Computed values

We ran r²SCAN on BiPb2NbO6 in Pmm2 and found that its effective mass of electrons is 0.57 mₑ.

We ran GGA-PBE on ScGaSi₂O₇ in C2, no. 5 (using the ScInSi₂O₇ cell parameters) and found that its effective mass of electrons is 0.55 mₑ.

When NaMnBi in P4/nmm, no. 129 (+1.5% equibiaxial strain in (110), other strain components zero) is calculated with GGA-PBE (remark: doubtful: the result may have an error that comes from the set-up or the analysis), the effective mass of electrons is 1.26 mₑ.

We ran GGA-PBEsol on ScPb2NbO6 in Amm2 (-3% biaxial strain in the (100) plane) (remark: doubtful) and found that its effective mass of electrons is 0.96 mₑ.

We ran GGA-PBE on CdHgSTe in P2 (-1.5% biaxial strain in the (100) plane) and found that its effective mass of electrons is 0.19 mₑ.

When Zr₃Ge₃N₈ in P6̄, no. 174 is calculated with r²SCAN+rVV10, the effective mass of electrons is 0.34 mₑ.

We ran DFT-LDA on Na₅InSe₂S₂ in P2₁, no. 4 and found that its effective mass of electrons is 0.21 mₑ.

When a sheet of InCl (on the lattice of InBr) is calculated with WC, the effective mass of electrons is 0.36 mₑ.

We ran GGA-PBE on Zr₃Si₃N₈ in R3, no. 146 and found that its effective mass of electrons is 1.07 mₑ.

When AlCl₃ in C2/m, no. 12 is calculated with PBE+D3(BJ), the effective mass of electrons is 1.10 mₑ.

We ran GLLB-SC on ordered Sn₀.₅Ge₀.₅S in Pmn2₁, no. 31 (remark: doubtful) and found that its effective mass of electrons is 0.29 mₑ.

When In4SiGe3O14 in R-3m (-1% uniaxial strain along [1-100]) is calculated with GGA-PBE, the effective mass of electrons is 0.19 mₑ.